At the r2SCAN+D3(BJ) level, TeBr2 (P42/mnm) (at the lattice parameters of TeI2) shows a directionally averaged hole effective mass (harmonic mean) of 1.496 m_0.
According to DFT-r2SCAN, ScInO3 (C2/m) has a directionally averaged hole effective mass (harmonic mean) of 2.748 m_0.